{"formula": "hexagonal HfReSi", "sg": "P-62m, #189", "case": "r²SCAN geometry", "xc": "DFT-PBEsol", "product ρλ of resistivity and mean free path (constant mean free path, along a) [×10⁻¹⁶ Ω m²]": 62.6, "product ρλ of resistivity and mean free path (constant mean free path, along c) [×10⁻¹⁶ Ω m²]": 20.0, "product ρλ of resistivity and mean free path (constant mean free path, from the conductivity's mean over directions) [×10⁻¹⁶ Ω m²]": 36.6}
{"formula": "CaRh2Ge2", "sg": "I4/mmm", "xc": "TASK", "remark": "not checked against measurements", "product ρλ of resistivity and mean free path (constant mean free path, along a) [×10⁻¹⁶ Ω m²]": 20.6, "product ρλ of resistivity and mean free path (constant mean free path, along c) [×10⁻¹⁶ Ω m²]": 14.7, "product ρλ of resistivity and mean free path (constant mean free path, averaged over directions) [×10⁻¹⁶ Ω m²]": 18.2}
{"formula": "tetragonal Nb3Be2", "sg": "P4/mbm, #127", "xc": "LAK", "remark": "not checked against measurements", "product ρλ of resistivity and mean free path (constant mean free path, along a) [×10⁻¹⁶ Ω m²]": 10.8, "product ρλ of resistivity and mean free path (constant mean free path, along c) [×10⁻¹⁶ Ω m²]": 7.52, "product ρλ of resistivity and mean free path (constant mean free path, averaged over directions) [×10⁻¹⁶ Ω m²]": 9.43}
{"formula": "C14 Laves phase BaMg2", "case": "r²SCAN geometry", "xc": "DFT-HSE06", "product ρλ of resistivity and mean free path (constant mean free path, along a) [×10⁻¹⁶ Ω m²]": 18.3, "product ρλ of resistivity and mean free path (constant mean free path, along c) [×10⁻¹⁶ Ω m²]": 54.2, "product ρλ of resistivity and mean free path (constant mean free path, from the conductivity's mean over directions) [×10⁻¹⁶ Ω m²]": 23.5}
{"formula": "MnP-type PdGe", "sg": "Pnma", "case": "r2SCAN structure, axes b < a < c", "xc": "LAK", "product ρλ of resistivity and mean free path (constant mean free path, along a) [×10⁻¹⁶ Ω m²]": 12.7, "product ρλ of resistivity and mean free path (constant mean free path, along b) [×10⁻¹⁶ Ω m²]": 14.7, "product ρλ of resistivity and mean free path (constant mean free path, along c) [×10⁻¹⁶ Ω m²]": 18.9, "product ρλ of resistivity and mean free path (constant mean free path, from the conductivity's mean over directions) [×10⁻¹⁶ Ω m²]": 15.0}
{"formula": "YRh2Ge2", "sg": "I4/mmm", "case": "r2SCAN structure", "xc": "DFT-PBEsol", "product ρλ of resistivity and mean free path (constant mean free path, along a) [×10⁻¹⁶ Ω m²]": 19.7, "product ρλ of resistivity and mean free path (constant mean free path, along c) [×10⁻¹⁶ Ω m²]": 11.3, "product ρλ of resistivity and mean free path (constant mean free path, from the conductivity's mean over directions) [×10⁻¹⁶ Ω m²]": 15.8}
{"formula": "MgGa2", "sg": "Pbam", "case": "r2SCAN structure, axes c < a < b", "xc": "DFT-PBEsol", "product ρλ of resistivity and mean free path (constant mean free path, along a) [×10⁻¹⁶ Ω m²]": 17.7, "product ρλ of resistivity and mean free path (constant mean free path, along b) [×10⁻¹⁶ Ω m²]": 28.0, "product ρλ of resistivity and mean free path (constant mean free path, along c) [×10⁻¹⁶ Ω m²]": 11.3, "product ρλ of resistivity and mean free path (constant mean free path, from the conductivity's mean over directions) [×10⁻¹⁶ Ω m²]": 16.6}
{"formula": "β1-Mg3In", "case": "r²SCAN geometry", "xc": "DFT-HSE06", "product ρλ of resistivity and mean free path (constant mean free path, along a) [×10⁻¹⁶ Ω m²]": 13.0, "product ρλ of resistivity and mean free path (constant mean free path, along c) [×10⁻¹⁶ Ω m²]": 12.4, "product ρλ of resistivity and mean free path (constant mean free path, from the conductivity's mean over directions) [×10⁻¹⁶ Ω m²]": 12.8}
{"formula": "tetragonal LuPd2Si2", "sg": "I4/mmm, #139", "xc": "DFT-HSE06", "remark": "not checked against measurements", "product ρλ of resistivity and mean free path (constant mean free path, along a) [×10⁻¹⁶ Ω m²]": 14.7, "product ρλ of resistivity and mean free path (constant mean free path, along c) [×10⁻¹⁶ Ω m²]": 7.53, "product ρλ of resistivity and mean free path (constant mean free path, averaged over directions) [×10⁻¹⁶ Ω m²]": 11.1}
{"formula": "tetragonal BaRh2P2", "sg": "I4/mmm, #139", "case": "r²SCAN geometry", "xc": "r2SCAN with spin–orbit coupling", "product ρλ of resistivity and mean free path (constant mean free path, along a) [×10⁻¹⁶ Ω m²]": 12.2, "product ρλ of resistivity and mean free path (constant mean free path, along c) [×10⁻¹⁶ Ω m²]": 19.0, "product ρλ of resistivity and mean free path (constant mean free path, from the conductivity's mean over directions) [×10⁻¹⁶ Ω m²]": 13.8}
{"formula": "TaFeP", "sg": "Pnma", "case": "r2SCAN structure, axes b < a < c", "xc": "DFT-PBEsol", "product ρλ of resistivity and mean free path (constant mean free path, along a) [×10⁻¹⁶ Ω m²]": 45.9, "product ρλ of resistivity and mean free path (constant mean free path, along b) [×10⁻¹⁶ Ω m²]": 31.4, "product ρλ of resistivity and mean free path (constant mean free path, along c) [×10⁻¹⁶ Ω m²]": 40.9, "product ρλ of resistivity and mean free path (constant mean free path, from the conductivity's mean over directions) [×10⁻¹⁶ Ω m²]": 38.4}
{"formula": "CsCl-type TiBe", "case": "r²SCAN geometry", "xc": "DFT-r2SCAN", "product ρλ of resistivity and mean free path (constant mean free path) [×10⁻¹⁶ Ω m²]": 29.9}